Computed values

Compound  Symmetry  Method  ΔE_mix vs. P21 Li2H2SeO5 and P21 Li2H2SO5 [meV atom⁻¹]
Li4H4SeSO10  P1  r²SCAN+D4  0.750